* Cs3AsTe3 (P213, #198), temperature: 300: Boltzmann equation in PET-MAD, on a structure that the potential relaxed and DFT didn't MLIP-BTE average phonon linewidth normalized by frequency at 300 K 10.37 %
* Be8GeSi2As2Se7 (P-4m2, #115), temperature: 300: Boltzmann equation in r2SCAN directionally averaged lattice contribution to the thermal conductivity at 300 K (DFT, r2SCAN) 62.8 W/(m·K), smallest principal value of the lattice thermal conductivity tensor at 300 K from the Boltzmann transport equation with r²SCAN 39.70 W/(m·K), lattice thermal conductivity anisotropy ratio κ_max/κ_min at 300 K (BTE, r2SCAN) 1.87, mean ratio of phonon line width to phonon frequency at 300 K (DFT-BTE, r2SCAN) 0.24 %, ratio of coherence conductivity κc to total lattice thermal conductivity κL at 300 K (BTE with the r2SCAN functional) 0.50 %
* Hf4B2N3 (P-3m1, #164): DFT-r2SCAN shear modulus of elasticity 197 GPa, modulus of elasticity 475 GPa
* Au4WO5 (I-4), temperature: 600, bands: hse06, carriers: holes, doping: 19: strained cells' levels (r2SCAN, without spin-orbit coupling) deformation potential E_def of the valence band 1.3 eV
* ZrHfCa2N4 (I-4m2, #119): DFT-r2SCAN high-frequency dielectric constant ε∞ 9.34, frequency of the lowest-lying optical mode -209 cm⁻¹, highest phonon frequency at Γ with the non-analytical term correction 638 cm⁻¹
* Re3H (P-3m1, #164): DFT-r2SCAN bulk elastic modulus 373 GPa
* Ti3Al2MgO10 (P-1, #2): DFT-HSE06 calculated minimum direct energy gap 4.51 eV
* CaAs2O6 (P-31m, #162), temperature: 300: DFT-r2SCAN lattice thermal conductivity along the c axis at 300 K (BTE, r2SCAN) 7.79 W/(m·K)
* LiNbO3-type zinc metatitanate(10-14) surface (R3c, #161): DFT-r2SCAN surface energy γ 1.26 J/m2
* rhodium germanide (Cmcm, #63): DFT-r2SCAN density ρ 8.86 g cm⁻³, ΔE vs. competing phases 327 meV atom⁻¹, energy of cohesion 4.89 eV per atom, DOS(EF) 0.43 per eV per atom [experimental value: RhGe (orthorhombic, Pnma): density = 9.7 g/cm³]
* CoBe2CuO4 (P-3m1, #164), temperature: 300, mass of: Co, mass: 27.0: Boltzmann equation in r2SCAN+U, with Co's mass set to 27 κl,avg (300 K, BTE, r2SCAN+U, mass of one element modified) 128.16 W/(m·K), κL along the highest-κL direction with one element's mass modified (BTE, r²SCAN+U, 300 K) 161.09 W/(m·K), lattice thermal conductivity along the least conductive direction at 300 K (BTE, r2SCAN+U, atomic mass of one element modified) 62.30 W/(m·K), r²SCAN+U Boltzmann-transport phonon thermal conductivity anisotropy factor (maximum/minimum) at 300 K with one element's atomic mass altered 2.59, isotopically pure κ_lat at 300 K (orientational average, phonon BTE, r²SCAN+U, mass substitution on one element) 131.36 W/(m·K), average phonon linewidth-to-frequency ratio at 300 K from the r2SCAN+U Boltzmann transport equation with the mass of one element modified 0.62 %
* RbB2AsO6(0001) surface (R-3, #148): DFT-r2SCAN ionisation energy 4.05 eV